Computed values

Calculations on charge-compensated Sr-doped tetragonal Hf<sub>0.5</sub>Zr<sub>0.5</sub>O<sub>2</sub> (P42/nmc) with Sr on 3.12% of cation sites and vacancies on 1.56% of O sites (clamped to the polar phase's (001) plane at -1% biaxial strain, in its own lowest orientation, one quasi-random Zr16Hf15SrO63 cell) with r2SCAN+rVV10 yield a mean Bader charge on Sr atoms of 1.59 e, a mean Bader charge on Hf atoms of 2.73 e, a mean Bader charge on Zr atoms of 2.70 e and a mean Bader charge on O atoms of -1.36 e.
With r2SCAN+rVV10, we obtain for polar orthorhombic (Pca21) HfO<sub>2</sub> with Sr on 3.12% of the cation sites and compensating vacancies on 1.56% of the O sites ((001) film at -3% biaxial strain, one quasi-random Hf31SrO63 cell) a mean Bader charge on Sr atoms of 1.58 e, a mean Bader charge on Hf atoms of 2.71 e and a mean Bader charge on O atoms of -1.36 e.